Computed values

ordered TaW0.5Mo0.5S4 (Imm2), Br_S center (site 4 of 4), 1 in every 16 substituted
functional: r²SCAN+D3(BJ)
electronic density of states near the Fermi level (within about 0.4 eV): 0.388 states/eV per atom

Hf2TiV2S10 (P-3m1), neutral S vacancy (site 2 of 5), 45-atom cell
functional: hybrid DFT (HSE06)
electronic density of states near the Fermi level (within about 0.4 eV): 0.137 states/eV per atom
spin polarization around the Fermi energy: 95.24 %
net spin magnetic moment per cell: 8 μB
largest atomic spin magnetic moment: 1.174 μB

ordered ZrTiGe0.5Si0.5 (P4mm)
functional: MGGAC
electronic density of states near the Fermi level (within about 0.4 eV): 0.741 states/eV per atom

TaW4Si10 (I4/mmm)
functional: optB88-vdW
electronic density of states near the Fermi level (within about 0.4 eV): 0.179 states/eV per atom

ZrTaS2Te2 (P3m1), Ta_Zr^× center, 24-atom simulation cell
functional: DFT (r2SCAN)
electronic density of states near the Fermi level (within about 0.4 eV): 0.506 states/eV per atom

Ca2Pt3AgGe4 (P-4m2), Pt_Ge^× center (site 1 of 3), 30-atom simulation cell
functional: DFT-PBEsol
electronic density of states near the Fermi level (within about 0.4 eV): 0.472 states/eV per atom

ZrTa2Pt2Se10 (P3m1), V_Ta^× center (site 2 of 2), 45-atom simulation cell
functional: rVV10
electronic density of states near the Fermi level (within about 0.4 eV): 0.352 states/eV per atom

AuSnAs (P3m1)
functional: r²SCAN+D3(BJ)-ATM
electronic density of states near the Fermi level (within about 0.4 eV): 0.450 states/eV per atom

ScHf4Zn5 (P4/mmm), W substituting for Sc, 1 in 4
functional: DFT (r2SCAN)
electronic density of states near the Fermi level (within about 0.4 eV): 0.451 states/eV per atom

CaRu6P4 (P-6m2), V_Ru^× center (4-fold site), 33-atom simulation cell
functional: r²SCAN-L
remark: doubtful: the average over energy may be far from the value at the Fermi level itself, and can even change the other way
electronic density of states near the Fermi level (within about 0.4 eV): 0.574 states/eV per atom

La2NiS (Cmcm), neutral La vacancy (7-fold site), 32-atom cell
functional: HSE03
electronic density of states near the Fermi level (within about 0.4 eV): 0.578 states/eV per atom

La3Ag5Zn6 (C2/m), V_La^× center (18-fold site), 28-atom simulation cell
functional: DFT (r2SCAN)
electronic density of states near the Fermi level (within about 0.4 eV): 0.526 states/eV per atom

MoFeGa (P-62m), V substituting for Mo, 1 in 9
functional: DFT (r2SCAN)
remark: doubtful: the average over energy may be far from the value at the Fermi level itself, and can even change the other way
electronic density of states near the Fermi level (within about 0.4 eV): 0.509 states/eV per atom

InGa2N2As (Imm2), V_As^× center, 30-atom simulation cell
functional: DFT-PBEsol
electronic density of states near the Fermi level (within about 0.4 eV): 0.104 states/eV per atom

TiIrCoAl (P4mm)
functional: DFT (r2SCAN)
electronic density of states near the Fermi level (within about 0.4 eV): 0.726 states/eV per atom

V3CoGaSe8 (R3m), neutral Ga-on-Se antisite (next to 1 Co, 1 Ga and 2 V), 26-atom cell
functional: DFT-PBEsol
electronic density of states near the Fermi level (within about 0.4 eV): 0.567 states/eV per atom
spin polarization around the Fermi energy: -12.86 %
net spin magnetic moment per cell: 5.502 μB
largest atomic spin magnetic moment: 0.928 μB

YZr2Ga9 (P4/mmm), Nb substituting for Zr, 1 in 4
functional: hybrid DFT (HSE06)
electronic density of states near the Fermi level (within about 0.4 eV): 0.348 states/eV per atom

TiCo2P2 (P-3m1)
functional: DFT (r2SCAN)
electronic density of states near the Fermi level (within about 0.4 eV): 0.683 states/eV per atom

CrCoAl5 (P4/mmm), V_Al^× center (11-fold site), 28-atom simulation cell
functional: WC
electronic density of states near the Fermi level (within about 0.4 eV): 0.540 states/eV per atom
spin polarization around the Fermi energy: 14.22 %
net spin magnetic moment per cell: 10.08 μB
largest atomic spin magnetic moment: 2.424 μB

A15 Ti3Pd
functional: BEEF-vdW
electronic density of states near the Fermi level (within about 0.4 eV): 1.372 states/eV per atom

V2MoSi (P42/mmc), v_Si^× center, 32-atom simulation cell
functional: DFT-PBEsol
remark: doubtful: the average over energy may be far from the value at the Fermi level itself, and can even change the other way
electronic density of states near the Fermi level (within about 0.4 eV): 0.956 states/eV per atom

Nb6VPd (I4/mmm)
functional: hybrid DFT (HSE06)
electronic density of states near the Fermi level (within about 0.4 eV): 0.779 states/eV per atom

Ti2MoPd (P4/mmm)
functional: DFT-PBEsol
electronic density of states near the Fermi level (within about 0.4 eV): 0.746 states/eV per atom

ZrCu4Zn (F-43m)
functional: DFT (r2SCAN)
electronic density of states near the Fermi level (within about 0.4 eV): 0.330 states/eV per atom

HfCoSi (Pnma), Mo substituting for Co, 1 in 8
functional: hybrid DFT (HSE06)
electronic density of states near the Fermi level (within about 0.4 eV): 0.405 states/eV per atom

La3Pt2Si4 (C2/m), Si_i^× center, 27-atom simulation cell
functional: r²SCAN+SOC
electronic density of states near the Fermi level (within about 0.4 eV): 0.493 states/eV per atom

Sn2Si6C5Ge3 (Pm), neutral Ge vacancy (site 3 of 3), 32-atom cell
functional: DFT-PBEsol
electronic density of states near the Fermi level (within about 0.4 eV): 0.169 states/eV per atom

Sn5Ge2Si5 (P3m1)
functional: hybrid DFT (HSE06)
electronic density of states near the Fermi level (within about 0.4 eV): 0.036 states/eV per atom

CaMgIn (P31m)
functional: DFT-PBEsol
electronic density of states near the Fermi level (within about 0.4 eV): 0.565 states/eV per atom

CaLaAl2Si2 (P-3m1)
functional: LAK
electronic density of states near the Fermi level (within about 0.4 eV): 0.381 states/eV per atom

BaAlAsPO8 (P3m1)
functional: LAK
electronic density of states near the Fermi level (within about 0.4 eV): 0.528 states/eV per atom

YGaAl2 (P4/mmm), Pb substituting for Al, 1 in 16
functional: hybrid DFT (HSE06)
electronic density of states near the Fermi level (within about 0.4 eV): 0.309 states/eV per atom